First-principles data

compound  space group  functional  volume [A^3/atom]
Ba<sub>3</sub>Mg<sub>2</sub>Bi<sub>4</sub>  C2/m  r²SCAN+rVV10  36.9